Calculated properties

According to DFT (r2SCAN), MnCoRhGe (F-43m, No. 216) has a density of 9.39 g/cm³, a cohesive energy of 4.74 eV/atom and a states at Fermi level of 0.27 per eV per atom. According to DFT (r2SCAN), CsBrCl4 (P6_3/mmc, No. 194) has an energy of formation of -0.86 eV/atom. At the r2SCAN+rVV10 level, MoSeS (R3m, No. 160) shows a volume of 19.4 Å³/atom. According to G0W0 with spin-orbit coupling, SrBr2F (I4/mmm, No. 139) has a calculated band gap of 5.00 eV. According to DFT (r2SCAN), LiAlSi2O6 (P4_3, No. 78) has a net moment of 0.00 μB/atom. At the DFT (r2SCAN) level, Sr4InGe3 (Imm2, No. 44) shows a phonon-limited resistivity at 300 K of 48.8 μΩ cm. At the DFT (r2SCAN) level, Pt2InS3 (P-3m1, No. 164) shows a share of sunlight that a flat surface absorbs of 53 % and a transmittance of daylight through a film 200 nm thick of 0.0 %. At the r2SCAN+rVV10, from the Fermi surface level, MoPoTe2 (Pmm2, No. 25) shows a mean plasma frequency of 4.29 eV. According to a calculation of effective masses (r2SCAN on HSE06+D3's structure, without spin-orbit coupling), InTeCl (Pnma, No. 62) has a hole mass in the lightest direction of 0.56 mₑ, a hole mass in the heaviest direction of 1.38 mₑ, a holes' distance to the next band at their edge of 0.00 eV, an electrons' least distance to the next band, among the states near their edge of 0.49 eV and a holes' least distance to the next band, among the states near their edge of 0.00 eV. According to r2SCANh, LiMgCd3P3 (Cm, No. 8) has an energy of formation of -0.46 eV/atom. At the DFT (r2SCAN) level, KAuTe (Pmma, No. 51) (temperature: 600, doping: 20) shows a ratio of the best axis's power factor to that of a mix of grains, with holes of 2.28. At the hybrid DFT (HSE06) level, Na2CaZrF8 (I-4, No. 82) shows a calculated least direct gap of 8.44 eV. At the DFT (r2SCAN) level, SrPa2Pt3P3 (P-6m2, No. 187) (wavelength: 633, thickness: 10) shows a chroma C* of 6, a share of sunlight that a flat surface absorbs of 54 %, a share of daylight that a film 10 nm thick passes of 31 % and a width of the hyperbolic range of photon energy of 0.00 eV. At the DFT (r2SCAN) level, Hf3NbPb2C2 (P3m1, No. 156) shows a density of 12.56 g/cm³, an energy above competing phases of 34 meV/atom, a cohesive energy of 6.42 eV/atom and a states at Fermi level of 0.41 per eV per atom. At the DFT (r2SCAN) level, KIO3 (R3c, No. 161) shows an electronic permittivity of 3.29, a lowest optical vibration at Γ of 31 cm⁻¹, a highest vibration at Γ, with the longitudinal shift of 812 cm⁻¹ and a mean frequency of the polar vibrations of 58 cm⁻¹. At the DFT (r2SCAN) level, Ba(N3)Cl (P2_1/m, No. 11) shows an electronic permittivity of 3.08, a lowest optical vibration at Γ of 63 cm⁻¹ and a highest vibration at Γ, with the longitudinal shift of 2209 cm⁻¹. At the r2SCAN+rVV10 level, WO2I2 (Imm2, No. 44) shows a density of 6.36 g/cm³, an energy above competing phases of -27 meV/atom and a cohesive energy of 4.75 eV/atom. As measured, WO2I2 (monoclinic) has a density of 6.39 g/cm³ (298 K). At the DFT (r2SCAN) level, CsC8 (P6/mmm) shows an energy of formation of -0.08 eV/atom. When CsC8 (phase not stated) is measured, the formation enthalpy is -84.5 kJ/mol (from graphite and excess metal). At the linear response in r2SCAN level, PtAg3 (Pm-3m) shows an electron-phonon coupling λ in r2SCAN of 0.12. At the r2SCAN with independent particles and HSE06's gap, where absorption reaches 1 per μm level, Ca2MgGaN3 (Cm, No. 8) (gap: HSE06, wavelength: 589, thickness: 500) shows a photon energy at which absorption reaches 1 per μm of 2.09 eV. According to DFT (r2SCAN), spinel HgAl2S4 has a hole mass in the heaviest direction of 0.70 mₑ, a holes' distance to the next band at their edge of 0.00 eV, a least vertical distance from the electrons' band to the next, near its edge of 0.37 eV, a holes' least distance to the next band, among the states near their edge of 0.00 eV, a distance from the electrons' edge to the other spin's of 0.00 eV and a distance from the holes' edge to the other spin's of 0.00 eV. According to DFT (r2SCAN), ScOCl (Cmcm) has a highest vibration at Γ, without the longitudinal shift of 585 cm⁻¹, a strongest Raman line between 120 and 400 cm⁻¹ of 198 cm⁻¹, a scattering efficiency of the strongest Raman line between 120 and 400 cm⁻¹ of 119.9 10⁻⁹ per cm and steradian, a scattering efficiency of all the Raman lines between 120 and 400 cm⁻¹, longitudinal ones aside of 267.2 10⁻⁹ per cm and steradian and a share of the strongest Raman line between 120 and 400 cm⁻¹ in the spectrum's area of 31 %. At the DFT (r2SCAN) level, Ca2Ni2GaC (Immm, No. 71) shows a net moment of 0.00 μB/atom. At the r2SCAN+rVV10 level, antiperovskite Sr3BiN (remark: without LO-TO splitting) shows a top optical phonon of 242 cm-1.